{"compound": "monoclinic YScIn2N4", "space_group": "P2/m", "method": "DFT-PBEsol", "me* [m_0]": 0.26}
{"compound": "tetragonal Cs2MgPbTe4", "space_group": "I-42m", "method": "hybrid DFT (HSE06)", "me* [m_0]": 0.46}
{"compound": "tetragonal BaPbSe2", "space_group": "P4/mmm", "method": "DFT-PBEsol", "me* [m_0]": 0.15}
{"compound": "hexagonal ordered Mg0.75Cd0.25O", "space_group": "P-6m2", "method": "DFT-PBEsol", "me* [m_0]": 0.28}
{"compound": "BaSrHf2O6", "space_group": "Imm2", "method": "DFT (r2SCAN)", "me* [m_0]": 0.60}
{"compound": "tetragonal BeCN2", "space_group": "I-4m2", "method": "DFT (LDA)", "me* [m_0]": 0.77}
{"compound": "cubic Na6OTe2", "space_group": "Fm-3m", "method": "N12", "me* [m_0]": 0.11}
{"compound": "rhombohedral CdTlAsSe", "space_group": "R3m", "method": "MVS", "me* [m_0]": 0.05}
{"compound": "Mg2Hg2SeTe3", "space_group": "P3m1", "method": "hybrid DFT (HSE06)", "me* [m_0]": 0.09}
{"compound": "MgZnSe2", "space_group": "R-3m", "method": "DFT (LDA)", "remark": "doubtful: the gap is so narrow that the bands may be inverted", "me* [m_0]": 0.21}
{"compound": "InSiCN", "space_group": "P3m1", "method": "DFT-PBEsol", "me* [m_0]": 0.22}
{"compound": "monoclinic MgIn2Cl4", "space_group": "C2/m", "method": "DFT (r2SCAN)", "me* [m_0]": 0.73}
{"compound": "rhombohedral Ca2HgI4", "space_group": "R-3m", "method": "DFT (r2SCAN)", "me* [m_0]": 0.83}
{"compound": "tetragonal Bi3O4Br", "space_group": "P4/mmm", "method": "DFT-PBEsol", "me* [m_0]": 0.25}
{"compound": "tetragonal LiCa2AsO", "space_group": "P4/mmm", "method": "DFT (LDA)", "me* [m_0]": 0.17}
{"compound": "Mg2CdZnSe4", "space_group": "Cm", "method": "DFT-PBEsol", "me* [m_0]": 0.13}
{"compound": "triclinic PdPtTe2O6", "space_group": "P-1", "method": "rVV10", "me* [m_0]": 0.93}
{"compound": "monoclinic Au2Al2SeS3", "space_group": "C2", "method": "DFT (r2SCAN)", "me* [m_0]": 0.34}
{"compound": "monoclinic Sc4S7O", "space_group": "Cm", "method": "DFT (r2SCAN)", "me* [m_0]": 0.62}
{"compound": "Li3Ag3Sb2O8", "space_group": "R3", "method": "DFT (r2SCAN)", "me* [m_0]": 0.36}
{"compound": "rhombohedral BaB2PbO6", "space_group": "R-3", "method": "SCAN", "me* [m_0]": 0.85}
{"compound": "orthorhombic Cs4K2Rb2Se3S", "space_group": "Fmm2", "method": "DFT-PBEsol", "me* [m_0]": 0.33}
{"compound": "monoclinic GaIn2B2As5", "space_group": "Cm", "method": "DFT (r2SCAN)", "remark": "doubtful", "me* [m_0]": 0.24}
{"compound": "monoclinic Cs2TeBr3Cl3", "space_group": "Cm", "method": "PBEsol+D3(BJ)", "remark": "doubtful", "me* [m_0]": 0.38}
{"compound": "hexagonal LiBa2CuBi2", "space_group": "P-6m2", "method": "MVS", "me* [m_0]": 0.33}
{"compound": "monoclinic Ca2AgInS4", "space_group": "Cm", "method": "DFT (r2SCAN)", "me* [m_0]": 0.24}
{"compound": "rhombohedral NaSr2AgCl6", "space_group": "R3", "method": "DFT (r2SCAN)", "me* [m_0]": 0.46}
{"compound": "monoclinic CaMg3PAsI2", "space_group": "Pm", "method": "DFT-PBEsol", "me* [m_0]": 0.26}
{"compound": "YRhH6", "space_group": "R-3m", "method": "DFT-PBEsol", "me* [m_0]": 0.51}
{"compound": "tetragonal InAlB2N4", "space_group": "I-42m", "method": "DFT-PBEsol", "me* [m_0]": 0.34}
{"compound": "K2VMnF6", "space_group": "Fm-3m", "method": "DFT (r2SCAN)", "me* [m_0]": 0.54}
{"compound": "trigonal Ba2PbS3", "space_group": "P-3m1", "method": "DFT-PBEsol", "me* [m_0]": 0.34}